{"formula": "Ca3MgO4", "sg": "Cmmm", "xc": "r2SCAN0", "calculated band gap [eV]": 6.7}
{"formula": "KAgHfTe3", "sg": "P2_1/m", "case": "(10-2) face", "xc": "r2SCAN+rVV10", "surface energy [J/m2]": 0.4}
{"formula": "Hf3SnO8", "sg": "P1", "xc": "HSEsol", "net magnetic moment [μB/atom]": 0.0}
{"formula": "Mg2Ni3Si Laves phase", "case": "(10-17) face, nonmagnetic calculation", "xc": "r2SCAN+rVV10", "work function [eV]": 4.0}
{"formula": "NaBaNb2O6", "sg": "P4/mmm", "xc": "r2SCAN", "volume [Å³/atom]": 13}
{"formula": "α-Cu3V2O8", "sg": "P-1", "xc": "r2SCAN+U", "shear modulus [GPa]": 34, "Young's modulus [GPa]": 86}
{"formula": "Ge2SiS6", "sg": "Ibam", "xc": "r2SCAN, averaged at 300 K, over all directions", "mean hole mass [mₑ]": 1.65}
{"formula": "CaNb3O6", "sg": "Immm", "xc": "r2SCAN", "density [g/cm³]": 5.65, "energy above competing phases [meV/atom]": 12, "cohesive energy [eV/atom]": 6.71}
{"formula": "Ho2Ni2Al", "sg": "Immm", "xc": "r2SCAN", "bulk modulus [GPa]": 100}
{"formula": "Sr2PdZn", "sg": "R3m", "xc": "r2SCAN+rVV10", "net magnetic moment [μB/atom]": 0.0}
{"formula": "BiAl(BO3)2", "sg": "R-3", "xc": "r2SCAN", "mean surface energy of the equilibrium shape [J/m²]": 0.67, "share of the equilibrium shape on its main form of face [%]": 86, "flatness of the equilibrium shape": 1.45, "elongation of the equilibrium shape": 1, "sphericity of the equilibrium shape": 0.84, "formation energy of a 5 nm particle [eV per atom]": -2.420}
{"formula": "CuGePSe", "sg": "Pca21", "xc": "r2SCAN+rVV10", "bulk modulus [GPa]": 81}